Computed values

At the DFT-r2SCAN level, an O atom (bonded to 2 Ga at 1.81 to 1.83 Å) (the lower in coupling of 2 such) in amorphous InGaO_x (In/Ga = 1/5) (undefected host, quenched structure no. 6) (remark: such values missed their lab check; a learned potential made the glass; the sign means little, as η is near 1) shows a ¹⁷O QCC (C_Q) of -4.84 MHz and an asymmetry parameter of the nuclear quadrupole interaction of 0.94. According to HSE06 at r²SCAN's lattice, a Cd<sub>In</sub>-P<sub>In</sub> pair in zinc-blende InP (charge +1, Cs symmetry, local vibrational mode: the 3rd highest of 9 found about its light atoms) (remark: further local modes may be missing) has a harmonic mode frequency ω (64-site supercell, Brillouin zone sampled at one point) of 391 cm⁻¹. According to r²SCAN+rVV10, Si(OEt)4 adsorbed on bare Pd(111) (coverage 0.95 × 10¹⁴ cm⁻², molecular state) has a total Bader charge summed over the adsorbate atoms, net of nuclear charge of -0.02 e and an adsorbate-induced work function change of -1.72 eV. At the r²SCAN on r²SCAN+rVV10 geometries level, a C atom (bonded to 2 H, N and C; one of 8 alike) of intact adsorbed Hf(NEt2)4 on clean Ru(0001) (adsorbed at a surface density of 0.63 × 10¹⁴ per cm²) shows a net Bader charge of the carbon atom in the ground state of 0.30 e, a QTAIM charge of C in the presence of the core hole, including the hole's charge of -0.78 e, an adsorbate Bader electron gain in the core-hole state (overstates charge transfer) of 0.57 and a CLS_max − CLS_min for C 1s over like atoms (initial state) of 0.66 eV. According to rev-vdW-DF2, the band of the O-H stretch of weakly hydrogen-bonded OH bonded to Si (the higher in wavenumber of 2 such; 2 modes per cell) at the reacting site before the step O-SiMe3* + Si2Cl6 → O-Si(SiCl3)Cl2* + SiMe3Cl (earlier: SiMe3(NMe2) binds at O-H and loses NMe2 as HNMe2; SiCl3 = trichlorosilyl) on α-cristobalite SiO<sub>2</sub>(101) slab bearing 4.9 single silanols (≡Si-OH) per square nanometer of surface (in-plane cell area of 1.6 nm²) has an avg. bond length (stretching bonds) of 0.977 Å. At the DFT-r2SCAN level, (101) cleavage of HfO<sub>2</sub> [P2<sub>1</sub>/c, no. 14] (baddeleyite polymorph, lattice parameters a < b < c, monoclinic angle 100°, split between atomic planes spaced by 1.10 Å to give two oxygen-terminated surfaces) shows a traction at a rigid opening displacement of 0.15 Å of 22.9 GPa, a traction at a rigid opening displacement of 0.3 Å of 34.2 GPa, a traction at a rigid opening displacement of 0.45 Å of 38.2 GPa, a traction at a rigid opening displacement of 0.51 Å of 38.4 GPa, a traction at a rigid opening displacement of 0.6 Å of 37.9 GPa and a traction at a rigid opening displacement of 0.8 Å of 34.2 GPa. According to r²SCAN+rVV10, the reaction Mg* + 2 F* + 2 SiI4(g) → Mg vacancy + MgI2(g) + 2 SiFI3(g) at a top Mg atom (originally bonded to 5 F) on (110) MgF<sub>2</sub> surface (surface area of 1.58 nm² per cell) (remark: this method missed its lab check on which materials etch) has an overall reaction energy per removed atom of 4.50 eV. According to r²SCAN on HSE06 geometries, B on Si's site next to B on Si's site in 3C-SiC [F-43m] (3C polytype, charge -1, spin 1/2, about Cs symmetry, nucleus: C with 1 B at 1.65 Å and 3 Si at 1.90 to 1.91 Å, 3.14 Å from the atom with the most spin, mean of 2 alike) (remark: in a test radical the isotropic part was over 25% off the all-electron value) has a ¹³C Fermi contact term a of 12.0 MHz and a b(¹³C) (where A∥ = a + 2b) of 3.33 MHz. At the LAK on r²SCAN geometries level, an O atom (bonded to 2 In and 1 Zn; 2.68 Å from the defect) at interstitial H (charge -1; as a hydroxyl; nearest metals Zn at 2.4 Å, Zn at 2.4 Å, Zn at 2.4 Å, Zn at 2.4 Å and In at 2.5 Å) in amorphous InZnO_x (In/Zn = 1/2) (remark: such values missed their lab check; a learned potential made the glass; it may ionize in a larger cell; metals trap two of the electrons, and in HSE06 such forms are almost never as stable as charge +1) shows a ¹⁷O QCC (C_Q) of 4.12 MHz. At the DFT-HSE06 level, Ag<sub>Ti</sub> in tetragonal SrTiO<sub>3</sub> (charge 0, spin 1/2, about C1 symmetry, nucleus: O with 1 Ag at 1.97 Å, 1 Ti at 2.03 Å and 3 Sr at 2.60 to 2.77 Å, 1.97 Å from the atom with the most spin) (remark: this charge is never the stable one; some of the distortion may be the host's own) shows a p-projected spin magnetization within the atom's PAW sphere of 0.036 electrons. At the r²SCAN+rVV10 level, the etch step (*Si)(*SiH)Si(OH)2 + HF(g) → (*SiH)SiF(OH)2 + *SiH (HF breaking the Si-Si back bond; once the site has reacted with 1 H2O) on Si(110), with one H on each top Si atom (1.25 nm² cell) shows a transition-state shift in the cell's outward dipole moment, referenced to the surface before the step of -0.04 e Å, a net charge on the reacting F atom at the transition state from Hirshfeld population analysis of -0.10 e, a net charge on the reacting H atom at the transition state from Hirshfeld population analysis of 0.09 e and a Δμ<sub>⊥</sub> per cell (initial surface → adsorbed products, outward positive) of 0.00 e Å. According to DFT-r2SCAN, an O atom (bonded to 1 In and 2 Zn; 1.96 Å from the defect) at interstitial H (charge -1; as a hydroxyl; nearest metals Zn at 2.5 Å, In at 2.5 Å, Zn at 2.5 Å, In at 2.9 Å and Zn at 3.1 Å) in amorphous InZnO_x (In/Zn = 2/1) (remark: such values missed their lab check; a learned potential made the glass; it may ionize in a larger cell; metals trap two of the electrons, and in HSE06 such forms are almost never as stable as charge +1) has a ¹⁷O QCC (C_Q) of 4.27 MHz and an asymmetry parameter of the nuclear quadrupole interaction of 0.67. At the RPBE on PBEsol geometries level, S solute substituting for Ag at the edge dislocation with Burgers vector 1/2⟨110⟩ in Ag [Fm-3m, no. 225] (b = 1/2⟨110⟩, line direction ⟨112⟩, slip plane (111), defect spacing of 9.9 Å along the line) (remark: the same calculation in r2SCAN missed its lab check) shows a segregation energy to the dislocation, sign chosen so that positive means attraction of 0.17 eV. According to DD-PBE0 on HSE06 geometries, a B<sub>Ga</sub>-Mn<sub>Ga</sub> pair in wurtzite GaN [P6<sub>3</sub>mc, no. 186] (charge -1, spin 5/2, about C1 symmetry, nucleus: Ga with 4 N at 1.91 to 1.96 Å, 3.17 Å from the atom with the most spin, mean of 2 alike) (remark: the isotropic part lacks core polarization) has an A<sub>iso</sub>(⁶⁹Ga) of 8.81 MHz and a b(⁶⁹Ga) (axial hf term, A∥ = a + 2b) of 0.63 MHz. According to DFT-r2SCAN, an In atom (neighbours O at 2.05, 2.16, 2.22 and 2.44 Å; nearest metal In at 3.11 Å; 1.83 Å from the defect) with the most spin in its sphere at an O vacancy with one H 2.4 Å away (charge 0; as H on metal; the missing O was bonded to 1 In and 2 Ga; the metals nearest to the vacant site are In at 1.8 Å, In at 2.4 Å, Ga at 2.6 Å, Zn at 3.0 Å and Ga at 3.5 Å) in amorphous phase of In-Ga-Zn-O with 2:1:1 cation stoichiometry (remark: a learned potential made the glass; this form is never the stable one in HSE06) has a s-like net spin within the atom's PAW radius of 0.176 electrons, a p-projected spin density integrated over the atomic PAW sphere of 0.101 electrons and a n<sub>d</sub>↑ − n<sub>d</sub>↓ in the atom's PAW sphere of -0.002 electrons. At the DFT-HSE06 level, an Al<sub>Si</sub>-Y<sub>Hf</sub> pair in zircon-type HfSiO<sub>4</sub> (charge -1, spin 1/2, about Cs symmetry, nucleus: Si with 4 O at 1.62 to 1.63 Å, 3.49 Å from the atom with the most spin, mean of 2 alike) (remark: the isotropic part lacks core polarization) shows a ²⁹Si isotropic hyperfine coupling constant of 1.21 MHz and an anisotropic HF interaction constant b for ²⁹Si (defined by A∥ = a + 2b) of -0.33 MHz. At the rev-vdW-DF2//r²SCAN+rVV10 level, the removal of one surface atom as TaO2(g) on initially unpassivated cubic TaN(100) with oxygen adsorbed to an areal density of 20.8 atoms/nm² (surface area of 0.77 nm² per cell) (remark: not checked against measurements; a rebuilt layer, which a real surface needn't reach; an upper bound; r2SCAN+rVV10's magnetism here may be an artefact; the slab may be too thin; the starting surface has a lower form) shows a ΔE<sub>rem</sub> (minimum over sites found, any ligands supplied by the surface) of 8.84 eV. According to r²SCAN on r²SCAN+rVV10 geometries, 2H-MoTe<sub>2</sub> (P63/mmc) substitutionally doped with vanadium to 4.1×10²⁰ cm⁻³ (3.12% of the molybdenum sites) (layered bulk, neutral dopants in a periodic supercell, undoped r2SCAN+rVV10 lattice parameters, without SOC) (remark: not checked against measurements) has an rms hole–impurity matrix element times supercell volume at momentum transfer 0.89 Å⁻¹, 0.13 eV from the band edge of 60 eV Å³. According to r²SCAN+rVV10, a Si atom (in Cl5Si2; bonded to 3 Cl and Si) of the adsorbed product of the step O-H* + Si2Cl6 → O-Si(SiCl3)Cl2* + HCl (SiCl3 = trichlorosilyl) on OH/H-terminated Ge(100)-(2×1) (one of each per dimer, all OH on the same side of the dimer row) (adsorbed at a surface density of 0.78 × 10¹⁴ per cm²) (remark: the product may have lower forms) has a Si-Cl bond length (min) of 2.03 Å, a longest Si–Cl bond length of 2.06 Å, a d_Si-Si of 2.32 Å and a vertical distance above the highest heavy atom of the adsorbate-free surface of 2.7 Å. At the PBE0-D3(BJ) on r²SCAN+rVV10 geometries level, the reaction Zn-O + HCl → Zn-Cl + H-O of one molecule with one Zn-O bond in amorphous Zn2SiO4 (at one 1.95 Å bond picked as typical, with the attacked Zn bonded to 4 O, and the leaving O to 1 Si and 2 Zn at angles of 109° and 135° to the bond) (remark: the same calculation in r2SCAN+rVV10 missed its lab check on reaction energies; a learned potential made the glass; other bonds change too; the search is unsure in glasses with a metal; the molecule falls apart with no barrier) shows an overall reaction energy from the free gas molecule and guest-free glass to the product (negative if downhill) of 0.81 eV. At the r²SCAN molecular dynamics level, one impact of a neutral 25 eV Xe atom on Mo(110)(2×1)-O at half-monolayer coverage, threefold-hollow sites (incident along the normal, on a line that passes 0.97 Å from Mo 0.1 Å below the top and 1.70 Å from Mo at the top, slab at 0 K, depths below the host's highest atom, negative above it) (remark: one trajectory, not a mean) shows a depth z of the projectile 1.3 fs into the simulation of -4.39 Å, a depth z of the projectile 11.6 fs into the simulation of -3.77 Å, a depth z of the projectile 22.3 fs into the simulation of -3.12 Å, a depth z of the projectile 33.1 fs into the simulation of -2.47 Å, a depth z of the projectile 44.3 fs into the simulation of -1.82 Å and a depth z of the projectile 52.2 fs into the simulation of -1.45 Å. At the r²SCAN+rVV10 level, the band of the Mo-O stretch of O bonded to Ga and Mo (mixed with the Ga-O stretch of O bonded to Ga and Mo; bend of OH bonded to two Zn; one mode per cell) at the reacting site before the step O-H* + O-MoO2Cl* → (O)2MoO2* + HCl (earlier: MoO2Cl2 binds at O-H and loses Cl as HCl) on a-InGaZnO<sub>4</sub> surface at a coverage of 6.9 OH/nm² (in-plane cell area of 1.2 nm²) (remark: one small patch, and a learned potential made the glass) shows an avg. bond length (stretching bonds) of 1.829 Å, a k<sub>∥</sub> (Cartesian, interatomic, along the bond) of 25.3 eV/Å² and a portion of the band attributable to the stated motion of 45 %. At the HISS level, a Si dangling bond (backed by three Si) with added S near the interface of SiO2 on Si0.75Ge0.25(001) strained to Si (0.8 Å into the Si0.75Ge0.25 from interface 2) (remark: one site in one model; a lower structure may be missing; the passivant also bonds to other atoms; the defect moves or rebonds away from this site; a nearby site is lower; the same calculation in HSE06 missed its lab check) shows a (+1/0) charge transition level above the VBM of Si<sub>0.75</sub>Ge<sub>0.25</sub> of 0.38 eV. According to binary-encounter-Bethe (BEB) theory on G0W0 levels//ωB97X-D3(BJ), gaseous Ir(dmae)2 (name: bis(2-dimethylaminoethoxo)iridium) (remark: not checked against measurements) has a ⟨σ<sub>ion</sub> v⟩ for Maxwellian electrons at kT_e = 2 eV of 3.5e-15 m³/s, a ⟨σ<sub>ion</sub> v⟩ for Maxwellian electrons at kT_e = 3 eV of 1.7e-14 m³/s, a ⟨σ<sub>ion</sub> v⟩ for Maxwellian electrons at kT_e = 5 eV of 7.9e-14 m³/s and a ⟨σ<sub>ion</sub> v⟩ for Maxwellian electrons at kT_e = 10 eV of 3.3e-13 m³/s. At the HSE06-D3(BJ)//r²SCAN+rVV10 level, the etch step *AlCl2 + HCl(g) → *AlCl2-Cl + H (on 1 Cl) (HCl splitting its H-Cl bond; once the site has reacted with 2 HCl) on clean α-Al<sub>2</sub>O<sub>3</sub>(1-102) surface (simulation cell of 1.22 nm²) (remark: not checked against measurements; a lower path may exist; other bonds change too; the product isn't quite the equation's) shows a reverse barrier of 0.43 eV. At the DD-RSH-CAM level, interstitial Mn in wurtzite CdS [P63mc] (remark: this charge state isn't settled) shows a shortest Mn–S bond length, q = +2 of 2.62 Å. At the r²SCAN+rVV10 level, the (001) surface of monoclinic WO<sub>3</sub>, bare at first, then loaded with 3.7 HF per nm² (surface area of 1.08 nm² per cell) (remark: from a provisional projection) shows an average F–W ICOHP of added F bonded to 1 W of -6.11 eV and an average covalent bond order ICOBI between F and W for newly added F bonded to 1 W of 0.69. According to r²SCAN+rVV10, the reaction O-H* + Ti(NMe2)4 → O-Ti(NMe2)3* + HNMe2 (first ligand exchange) on AlN(10-10), with one OH on each top Al and one H on each top N (0.93 nm² cell) (remark: this method missed its lab check on barriers; a lower path may exist; other bonds change too) has a ΔE‡_rev (adsorbed products) of 0.54 eV. According to optB88-vdW//rev-vdW-DF2, an adlayer of iPr-amd on Al-terminated NiAl(100) (1.49 nm² cell, iPr-amd: N,N'-diisopropylacetamidinate) (remark: not checked against measurements) has a mean formation energy per adsorbate at 0.7 per nm², referenced to CH<sub>4</sub>(g), NH<sub>3</sub>(g) and H<sub>2</sub>(g) of 3.72 eV, a mean formation energy per adsorbate at 1.3 per nm², referenced to CH<sub>4</sub>(g), NH<sub>3</sub>(g) and H<sub>2</sub>(g) of 3.70 eV and a mean formation energy per adsorbate at 2.0 per nm², referenced to CH<sub>4</sub>(g), NH<sub>3</sub>(g) and H<sub>2</sub>(g) of 4.00 eV. At the LAK on r²SCAN geometries level, an H atom (neighbours Zn at 1.64 Å (which has 2 O), Zn at 2.25 Å (4 O); nearest O at 2.83 and 2.85 Å) at an O vacancy holding one H (charge 0; as H on metal; the missing O was bonded to 4 Zn; nearest metals Zn at 1.9 Å, Zn at 2.0 Å, Zn at 2.1 Å, Zn at 2.4 Å and Zn at 3.6 Å) in amorphous GaZnO_x (Ga/Zn = 1/5) (remark: a learned potential made the glass; this form is never the stable one in HSE06) shows a s-like net spin within the atom's PAW radius of 0.021 electrons. According to DFT-r2SCAN, an O atom (bonded to 3 Ga; 3.22 Å from the defect) at an O vacancy with one H 2.5 Å away (charge -1; as H on metal; the missing O was bonded to 3 Ga; the metals nearest to the vacant site are Ga at 1.1 Å, Ga at 1.6 Å, Ga at 2.5 Å, Ga at 3.1 Å and Ga at 3.4 Å) in amorphous Ga2O3 (remark: such values missed their lab check; a learned potential made the glass; metals trap two of the electrons) has a ¹⁷O QCC (C_Q) of 5.94 MHz and an asymmetry parameter of the nuclear quadrupole interaction of 0.12. According to r²SCAN+rVV10//rev-vdW-DF2, the reaction Si2H6* → 2 SiH3* on Ir(111) precovered with 2.5 Me-amd per nm² (1.61 nm² cell, Me-amd: N,N'-dimethylacetamidinate) (remark: not checked against measurements; it may split as it lands; a bond is so stretched that an adsorbate may be little more than its pieces) has a reaction energy with each species adsorbed separately of -4.21 eV.